1. hexagonal cesium telluride [P6₃/mmc]: hybrid DFT (HSE06) calculated band gap 2.6 eV; vs lab value: Cs2Te (Pnma): band gap 3.3 eV
2. tetragonal Ta₂MoC₂ [P4mm]: DFT (r2SCAN) calculated band gap 0.0 eV
3. orthorhombic CrOsO₄ [P2₁2₁2]: DFT (r2SCAN) calculated band gap 0.7 eV
4. tetragonal CuCoInO₄ [P4₁22]: r2SCAN+U calculated band gap 0.7 eV
5. monoclinic TlCuFe₂Se₂S₂ [C2/m]: hybrid DFT (HSE06) calculated band gap 1.5 eV
6. trigonal BaIr₂O₆ [P3̄1m]: hybrid DFT (HSE06) calculated band gap 1.4 eV
7. CuGa2PN4 [I-42m]: hybrid DFT (HSE06) calculated band gap 2.5 eV
8. triclinic AgC₂Sb [P1]: r2SCAN+rVV10 calculated band gap 0.0 eV
9. orthorhombic FeNi₄Al₆ [Immm]: DFT (r2SCAN) calculated band gap 0.0 eV
10. triclinic NaAgSn₂F₁₀·2H₂O [P1]: DFT (r2SCAN) calculated band gap 2.6 eV
11. Al2Ge2O7 [P1]: DFT-PBEsol calculated band gap 3.5 eV
12. Ba2ZnCoO4 [P3121]: r2SCAN+U calculated band gap 2.2 eV